Computed values

1. gaseous InMe(OSiMe3), name: methyl(trimethylsiloxo)indium: binary-encounter-Bethe (BEB) theory on G0W0 levels//ωB97X-D3(BJ) (remark: this method missed its lab check) peak electron-impact total ionization cross section (TICS) 22.9 Å²
2. gaseous TeMe(NHtBu), name: (tert-butylamido)(methyl)tellurium: binary-encounter-Bethe (BEB) theory on G0W0 levels//ωB97X-D3(BJ) (remark: this method missed its lab check) peak electron-impact total ionization cross section (TICS) 23.5 Å²
3. gaseous BH2(OSiMe3), name: (trimethylsiloxy)borane: binary-encounter-Bethe (BEB) theory on Hartree-Fock orbitals with an ωB97M-V threshold (remark: this method missed its lab check) peak electron-impact total ionization cross section (TICS) 15.2 Å²
4. gaseous InF3(SMe2), name: (dimethyl sulfide)trifluoroindium: binary-encounter-Bethe (BEB) theory on Hartree-Fock orbitals with an ωB97M-V threshold (remark: this method missed its lab check) peak electron-impact total ionization cross section (TICS) 14.1 Å²
5. gaseous FNO, name: nitrosyl fluoride: binary-encounter-Bethe (BEB) theory on Hartree-Fock orbitals with an ωB97M-V threshold (remark: this method missed its lab check) peak electron-impact total ionization cross section (TICS) 3.63 Å²
6. gaseous SnBrI, name: bromoiodotin: binary-encounter-Bethe (BEB) theory on Hartree-Fock orbitals with an ωB97M-V threshold (remark: this method missed its lab check) peak electron-impact total ionization cross section (TICS) 13.6 Å²
7. gaseous SiH3(CH2Ph), name: (benzyl)silane: binary-encounter-Bethe (BEB) theory on G0W0 levels//ωB97X-D3(BJ) (remark: this method missed its lab check) peak electron-impact total ionization cross section (TICS) 21.4 Å²
8. gaseous Al(acac)3, name: tris(acetylacetonato)aluminium: binary-encounter-Bethe (BEB) theory on Hartree-Fock orbitals with an ωB97M-V threshold (remark: this method missed its lab check) peak electron-impact total ionization cross section (TICS) 44.4 Å²
9. gaseous RuH(PF3), name: hydrido(trifluorophosphine)ruthenium: binary-encounter-Bethe (BEB) theory on G0W0 levels//ωB97X-D3(BJ) (remark: not checked against measurements) peak electron-impact total ionization cross section (TICS) 13.8 Å², energy of the electron-impact ionisation cross-section maximum 86 eV
10. gaseous V(NMe2)3, name: tris(dimethylamido)vanadium: binary-encounter-Bethe (BEB) theory on G0W0 levels//ωB97X-D3(BJ) (remark: not checked against measurements) peak electron-impact total ionization cross section (TICS) 31.6 Å², energy of the electron-impact ionisation cross-section maximum 74 eV
11. gaseous Cu(Me-amd)2, name: bis(N,N'-dimethylacetamidinato)copper: binary-encounter-Bethe (BEB) theory on Hartree-Fock orbitals with an ωB97M-V threshold (remark: not checked against measurements) peak electron-impact total ionization cross section (TICS) 30.8 Å², energy of the electron-impact ionisation cross-section maximum 80 eV
12. gaseous WCl5(NMe3), name: pentachloro(trimethylamine)tungsten: binary-encounter-Bethe (BEB) theory on Hartree-Fock orbitals with an ωB97M-V threshold (remark: not checked against measurements; its ionization threshold is unsure) peak electron-impact total ionization cross section (TICS) 28.8 Å², energy of the electron-impact ionisation cross-section maximum 74 eV